{"compound": "CaAl2Te4", "system": "(100)-cut slab, thickness: approx. 12 Å, indexing: ordered cell, substitution: S for outermost Te", "method": "HSE06 hybrid DFT", "theoretical band gap [eV]": 2.7}
{"compound": "Ir4Co5", "space_group": "I4/mmm", "system": "(110) slab, thickness t = 11.0 Å", "method": "optPBE-vdW", "theoretical band gap [eV]": 0.0}
{"compound": "TiTa2", "space_group": "I4/mmm", "system": "(110) slab, thickness t = 7.0 Å", "method": "HSE06 hybrid DFT", "theoretical band gap [eV]": 0.0}
{"compound": "MoTe2", "space_group": "P-6m2", "system": "two-dimensional (2D) nanosheet, 1 ML", "method": "HSE06 hybrid DFT", "theoretical band gap [eV]": 1.5, "experiment": "MoTe2 (phase not stated): optical gap 1.1 eV (monolayer, direct gap)"}
{"compound": "TiTa", "space_group": "Cmmm", "system": "(100) surface, 6.9 Å film", "method": "HSE06 hybrid DFT", "theoretical band gap [eV]": 0.0}
{"compound": "Zr5TiC6", "space_group": "C2/m", "method": "vdW-DF-C09", "theoretical band gap [eV]": 0.0}
{"compound": "Hf3NbCN2", "space_group": "I4mm", "method": "HSE06 hybrid DFT", "theoretical band gap [eV]": 0.0}
{"compound": "InGa4PSb4", "space_group": "R3m", "method": "HSE06 hybrid DFT", "theoretical band gap [eV]": 0.0}
{"compound": "CaPdBi", "space_group": "Pnma", "system": "(100) surface, 3.7 Å film", "method": "HSE06 hybrid DFT", "theoretical band gap [eV]": 0.0}
{"compound": "CaAlSi", "space_group": "I41md", "system": "(100) slab, thickness t = 12.6 Å", "method": "HSE06 hybrid DFT", "theoretical band gap [eV]": 0.0, "experiment": "bulk CaAlSi (phase not stated): band gap 0 eV (a metal, no gap)"}
{"compound": "Ca6Cu2N4SO", "space_group": "I4/mmm", "method": "HSE06 hybrid DFT", "theoretical band gap [eV]": 0.0}
{"compound": "PdF3", "space_group": "P321", "system": "(10-10) surface, 15.6 Å film", "method": "HSE06 hybrid DFT", "theoretical band gap [eV]": 0.0}